First-principles data

With r2SCAN meta-GGA, we obtain for CoPt2Al2 [I4/mmm] a ΔEf of -0.73 eV atom⁻¹.

With r2SCAN meta-GGA, we obtain for Hf2ScCdN2 [P63/mmc] a ΔEf of -1.39 eV atom⁻¹.

Calculations on Fe2O5Te [P-1] with r2SCAN+U yield a ΔEf of -1.41 eV atom⁻¹.

Calculations on Ba3SrCu2Sc2O6Te2 [P4mm] with r2SCAN+rVV10 yield a ΔEf of -2.65 eV atom⁻¹.